Calculated properties

- HfTi₃N₄ in C2/m, -1% isotropic strain within the (100) plane: r²SCAN longest distance from N to its first shell of neighbours 2.207 Å, strain normal to the (100) plane 0.723 %
- CrWN₂ in Pmm2, uniaxial [010] strain of -2%: PBEsol longest distance from N to its first shell of neighbours 2.120 Å, mean transverse strain 0.404 %
- TaNbN₂ in C2, uniaxial [100] strain of -2.4%: PBE longest distance from N to its first shell of neighbours 2.271 Å, mean transverse strain 0.530 %
- YSc₂GaN₄ in C2/m, uniaxial [001] strain of -2.4%: PBEsol longest distance from N to its first shell of neighbours 2.645 Å, mean transverse strain 0.879 %
- GeSiN₂O in Cm, -1% isotropic strain within the (001) plane: PBE longest distance from N to its first shell of neighbours 1.856 Å, strain normal to the (001) plane 0.569 %
- HfTaNbN₃ in Imm2, uniaxial [001] strain of +1.2%: PBE longest distance from N to its first shell of neighbours 2.403 Å, mean transverse strain -0.345 %
- HfZr₃CN₃ in Amm2, uniaxial [001] strain of -2.4%: PBEsol longest distance from N to its first shell of neighbours 2.322 Å, mean transverse strain 0.384 %
- Y2Sc3AlN6 in C2/m, at 10 GPa: PBE longest distance from N to its first shell of neighbours 2.371 Å, change in volume -4.822 %
- orthorhombic ZnSiN2 in Pna21, -3% uniaxial strain along [010]: PBEsol longest distance from N to its first shell of neighbours 1.752 Å, mean transverse strain 0.778 %
- Zr4CN3 in Cmmm, +0.75% biaxial strain in the (001) plane: PBE longest distance from N to its first shell of neighbours 2.352 Å, strain normal to the (001) plane -0.468 %
- In3GaN4 in Pm, -1% biaxial strain in the (010) plane: PBEsol longest distance from N to its first shell of neighbours 2.175 Å, strain normal to the (010) plane 0.886 %
- beta-NaFeO2-type MgSiN₂, uniaxial [100] strain of -1%: PBE longest distance from N to its first shell of neighbours 1.766 Å, mean transverse strain 0.258 %
- Zn₂GeSiN₄ in P2₁, -0.5% isotropic strain within the (001) plane: LDA longest distance from N to its first shell of neighbours 2.026 Å, strain normal to the (001) plane 0.367 %
- Ge2SiN4 in Cc, +0.75% biaxial strain in the (001) plane: PBEsol longest distance from N to its first shell of neighbours 1.880 Å, strain normal to the (001) plane -0.468 %
- ScYAl2N4 in P2/m, -1.5% biaxial strain in the (010) plane: PBEsol longest distance from N to its first shell of neighbours 2.283 Å, strain normal to the (010) plane 0.904 %
- MgPbGe2N4 in Cm, at 2 GPa: PBE longest distance from N to its first shell of neighbours 2.105 Å, change in volume -2.162 %
- Hf₃ZrC₂N₂ in Pm, uniaxial [001] strain of +1%: PBEsol longest distance from N to its first shell of neighbours 2.326 Å, mean transverse strain -0.217 %
- Sc₃InN₄ in C2/m, -2% isotropic strain within the (001) plane: PBE longest distance from N to its first shell of neighbours 2.378 Å, strain normal to the (001) plane 1.349 %
- AlB₃N₄ in Imm2: PBE+D3(BJ) longest distance from N to its first shell of neighbours 1.569 Å
- In₃Ga₃Al₂N₈ in Cm, -1.5% isotropic strain within the (100) plane: PBE longest distance from N to its first shell of neighbours 2.190 Å, strain normal to the (100) plane 0.817 %
- AlB₂N₃ in Amm2, under 4 GPa pressure: PBE+D3(BJ) longest distance from N to its first shell of neighbours 1.646 Å, change in volume -9.299 %
- YAl2GaN4 in Cmmm, +1.5% biaxial strain in the (010) plane: PBE longest distance from N to its first shell of neighbours 2.303 Å, strain normal to the (010) plane -1.561 %
- AlB7N8 in Cmm2, -3% uniaxial strain along [001]: PBE+D3(BJ) longest distance from N to its first shell of neighbours 1.493 Å, mean transverse strain 0.395 %
- Mg₄SnGeSi₂N₈ in P1, uniaxial [001] strain of +2%: PBEsol longest distance from N to its first shell of neighbours 2.124 Å, mean transverse strain -0.675 %